Simulation summary

niobium arsenide in I41md, slip by [010] on (001), cut between adjacent atomic planes with a spacing of 1.97 Å by DFT (r2SCAN) → magnitude of the slip displacement vector 3.458 Å